Calculated properties

W(110), with half a layer of O in threefold hollows (2×1), reaction Mo(CO)6 → Mo(CO)5* + CO*, 1.13 nm² cell, gas at 10 Pa | transition-state theory on optB88-vdW//r2SCAN+rVV10 (remark: r2SCAN+rVV10 missed its lab check on sticking probabilities) | log10 of the reverse rate constant in s⁻¹ (250 °C) 6.7
pristine TiN(100), reaction MoO2Cl2 → MoO2Cl* + Cl* at a full inhibitor layer of p-toluidine (bound by toluidine → C7H8N* + ½ H2; 5.6 per nm²), in-plane cell area 1.78 nm², pressure of the gas 10 Pa | transition-state theory on r2SCAN+rVV10 (remark: not checked against measurements; from a constrained structure, not a true saddle; the inhibitors move aside, over an unknown barrier; with estimated vibrations) | Arrhenius activation energy of the reaction from the adsorbed state (400 °C) 3.98 eV | log10 of the prefactor of the reaction from the adsorbed state in s⁻¹ (400 °C) 10.5 | log10 of the rate constant of the reaction from the adsorbed state in s⁻¹ (400 °C) -19.2 | log10 of the reaction probability per collision (400 °C) -32.8
amorphous Si2N2O substrate exposing 1.7 NH2, 3.4 OH and 3.4 NH sites per square nanometer, reaction N-H* + Ru(PhEt)(Et-chd) → N-Ru(Et-chd)(PhEt·H)* (Ru(PhEt)(Et-chd) = (1-ethyl-1,4-cyclohexadiene)(ethylbenzene)ruthenium), 1.18 nm² of surface per supercell | rev-vdW-DF2//r2SCAN+rVV10 (remark: not checked against measurements; its edge-sharing tetrahedra may be unusually reactive; one patch of a glass that a learned potential made; the slab has a lower form) | reaction energy (from the separated reactants to the adsorbed products) 0.47 eV
dried a-SiO2 substrate with strained Si exposed at the surface and free OH at 1.4 groups/nm², HfCl4 adsorbed on a full inhibitor layer of (dimethylamino)trimethylsilane (bound by SiMe3(NMe2) → SiC3H9* + C2H6N*; 0.7 per nm²), in-plane cell area 1.45 nm², pressure of the gas 10 Pa | transition-state theory on optB88-vdW//r2SCAN+rVV10 (remark: not checked against measurements; one patch of a glass that a learned potential made; the slab has a lower form; with estimated vibrations) | log10 of the equilibrium fractional coverage by the intact molecule, ignoring reactions (250 °C) -4.6
amorphous Si3N4 with 4.3 F and 4.3 NH per nm², reaction N-H* + Ru(PhEt)(Et-chd) → N-Ru(Et-chd)(PhEt·H)* (Ru(PhEt)(Et-chd) = (1-ethyl-1,4-cyclohexadiene)(ethylbenzene)ruthenium), 1.16 nm² cell | rev-vdW-DF2//r2SCAN+rVV10 (remark: not checked against measurements; its edge-sharing tetrahedra may be unusually reactive; one patch of a glass that a learned potential made; the slab has a lower form) | reaction energy (from the separated reactants to the adsorbed products, with the surface annealed) 0.04 eV
amorphous HfO2 with 6.7 OH/nm², reaction O-H* + SiMe2(nOct)(NMe2) → O-SiMe2(nOct)* + HNMe2 (SiMe2(nOct)(NMe2) = (dimethylamino)dimethyl(octyl)silane), 2.39 nm² of surface per supercell | ωB97M-V//r2SCAN+rVV10 (remark: r2SCAN+rVV10 missed its lab check on barriers; a lower path may exist; includes a rearrangement of the surface; one patch of a glass that a learned potential made) | activation barrier (from the adsorbed state) 1.51 eV
bare (0001) face of cobalt, MoCl5 adsorbed on a full inhibitor layer of butanal (bound by butanal → C4H7O* + ½ H2; 6.1 per nm²), less one molecule per cell,, in-plane cell area 1.47 nm², pressure of the gas 10 Pa | transition-state theory on optB88-vdW//r2SCAN+rVV10 (remark: not checked against measurements; it binds more strongly between the inhibitors; the adsorbed precursor is ionized, so this holds only at about one per cell; the inhibitors move aside, over an unknown barrier; the reference layer relaxed to a lower form; with estimated vibrations) | log10 of the equilibrium fractional coverage by the intact molecule, ignoring reactions (400 °C) -3.6
bare (110) face of molybdenum, reaction [C6H13S]* + MoO2Cl2 → Cl* + [C6H13S]MoO2Cl* at a full inhibitor layer of hexanethiol (bound by HexSH → C6H13S* + ½ H2; 5.9 per nm²), less one molecule per cell,, in-plane cell area 1.54 nm², pressure of the gas 10 Pa | transition-state theory on rev-vdW-DF2//r2SCAN+rVV10 (remark: not checked against measurements; from a constrained structure, not a true saddle; the adsorbed precursor is ionized, so this holds only at about one per cell; the reference layer relaxed to a lower form; the top may be a constrained point on the way into the layer; with estimated vibrations) | log10 of the rate constant of the reaction from the adsorbed state in s⁻¹ (400 °C) 3.2
bare (111) face of copper, reaction Hf(NMe2)4 → Hf(NMe2)3* + NMe2* (Hf(NMe2)4 = tetrakis(dimethylamido)hafnium) at a full inhibitor layer of butyltrihydroxysilane (bound by Si(nBu)(OH)3 → SiC4H11O3* + ½ H2; 5.4 per nm²), in-plane cell area 1.48 nm², pressure of the gas 10 Pa | transition-state theory on optB88-vdW//r2SCAN+rVV10 (remark: not checked against measurements; a surface atom is drawn up, over an unknown barrier; from a constrained structure, not a true saddle; its electronic state is in doubt; the final products' energy is unknown; the reference layer relaxed to a lower form; with estimated vibrations) | log10 of the net rate per site in s⁻¹, ignoring competing reactions (150 °C) -40.1 | log10 of the net rate per site in s⁻¹, ignoring competing reactions (250 °C) -33.5 | log10 of the net rate per site in s⁻¹, ignoring competing reactions (350 °C) -29.0
Ru(0001)-(2×2)-O (0.25 ML, hcp sites), reaction MoO2Cl2 → MoO2Cl* + Cl* at a full inhibitor layer of aniline (bound by aniline → C6H6N* + ½ H2; 4.0 per nm²), less one molecule per cell,, 1.76 nm² of surface per supercell | rev-vdW-DF2//r2SCAN+rVV10 (remark: not checked against measurements) | reaction energy (from the separated reactants to the adsorbed products) -2.37 eV
amorphous Al2O3 with 7.2 OH/nm², MoO2Cl2 adsorbed on a full inhibitor layer of (dimethylamino)dimethyl(octyl)silane (bound by SiMe2(nOct)(NMe2) + H* → SiC10H23* + C2H7N; 2.7 per nm²), in-plane cell area 1.11 nm², pressure of the gas 10 Pa | transition-state theory on HSE06-D3(BJ)//r2SCAN+rVV10 (remark: not checked against measurements; one patch of a glass that a learned potential made; the slab has a lower form; with estimated vibrations) | log10 of the equilibrium fractional coverage by the intact molecule, ignoring reactions (400 °C) -7.6
amorphous MoO3 with 4.1 OH per nm² (a model of molybdenum's native oxide), reaction O-H* + Ru(EtCp)2 → O-Ru(EtCp)* + EtCpH (Ru(EtCp)2 = bis(ethylcyclopentadienyl)ruthenium) at a full inhibitor layer of pyridine (bound by pyridine → C5H4N* + H*; 2.0 per nm²), 1.46 nm² cell | r2SCAN+rVV10 (remark: not checked against measurements; a structure isn't fully relaxed; one patch of a glass that a learned potential made) | reaction energy (from the separated reactants to the adsorbed products) 0.13 eV | reaction energy (from the separated reactants to the separated products) 1.31 eV
wurtzite-type CoO(0001) surface with a bridging OH coverage of 5.7 nm⁻² (model of the native oxide of Co), reaction Ru(acac)2(CO)2 → RuC12H14O6* (in which the surface's O-H bond parts; Ru(acac)2(CO)2 = bis(acetylacetonato)dicarbonylruthenium), 1.40 nm² of surface per supercell | r2SCAN+rVV10 (remark: this method missed its lab check on barriers; a lower, reacted state exists) | activation barrier (from the adsorbed state) 0.96 eV
AlN(0001), with NH2 on three in four of the top Al atoms and NH3 on the rest, carrying the product of N-H* + Mo(NMe2)4 → N-Mo(NMe2)3* + HNMe2, H2 adsorbed, 1.00 nm² cell | transition-state theory on HSE06-D3(BJ)//r2SCAN+rVV10 (remark: not checked against measurements; the polar slab has an unscreened field; the precursor's own reaction is doubtful; the reference surface relaxed to a lower form) | Arrhenius activation energy of molecular desorption (250 °C) 0.01 eV | log10 of the rate constant of molecular desorption in s⁻¹ (150 °C) 12.2 | log10 of the rate constant of molecular desorption in s⁻¹ (250 °C) 12.3 | log10 of the rate constant of molecular desorption in s⁻¹ (350 °C) 12.3 | log10 of the rate constant of molecular desorption in s⁻¹ (450 °C) 12.3
dimerized Si(100)-(2×1) slab bearing one OH per dimer along one side of the row and one H per dimer along the other, reaction O-H* + HfCp(NMe2)3 → O-Hf(NMe2)3* + CpH (HfCp(NMe2)3 = (cyclopentadienyl)tris(dimethylamido)hafnium), 1.18 nm² of surface per supercell | r2SCAN+rVV10 (remark: not checked against measurements) | reaction energy (from the separated reactants to the adsorbed products) -0.68 eV | reaction energy (from the separated reactants to the separated products) -0.59 eV | reaction energy (from the separated reactants to the separated products, with the surface annealed) -0.70 eV | desorption energy of the gaseous product 0.08 eV
hydroxylated monoclinic ZrO2(-111), with 4.5 bridging OH per nm², carrying the product of Ru(C6H6)(chd) → Ru(C6H6)* + chd, reaction Ru(C6H6)* + H2 → RuH(C6H6·H)*, 1.33 nm² of surface per supercell | r2SCAN+rVV10 (remark: the path runs on past a lower product) | length of the new H-C bond in the product 1.29 Å | length of the new Ru-H bond in the product 1.63 Å